Computed values

When a free-standing Hf₀.₅Zr₀.₅O₂ slab (parent phase: polar orthorhombic Pca21, orientation: (011), cation layers: 8) (bare slab strained biaxially to +1.5%, with c as the polar axis and Hf planes alternating with Zr planes) is calculated with one-shot HSE06 on r2SCAN+rVV10 orbitals and geometries (remark: not checked against measurements; includes the effect of the field from its faces' net charge; it may have no barrier to the lower form; only metastable), the surface excess energy per unit area, averaged over both sides and referenced to the equally strained crystal is 1.726 J m-2 and the energy relative to the unstrained bulk monoclinic (P21/c) phase is 602.7 meV per cation.
When a free-standing rhombohedral (R3) HfO₂(111) slab with 5 cation layers (indexed to 5.1 Å × 5.1 Å × 5.1 Å, 1 HF on each surface per 44 Å² of cell area, surfaces labelled according to the as-cut polarization) is calculated with PBEsol on r2SCAN+rVV10 geometries (remark: not checked against measurements; the film left that phase as it relaxed, and what it became depends on the search), the surface excess energy per unit area relative to the parent crystal and gaseous HF at 0 K, averaged over both sides is 0.186 J m-2 and the energy with respect to the bulk monoclinic (P21/c) phase and isolated HF at 0 K is 243.7 meV per cation.